First-principles data

Compound, Symmetry, Functional, Formation energy from the elements [eV per atom]
W2S3Se, P-3m1, PBE+D3(BJ), -0.8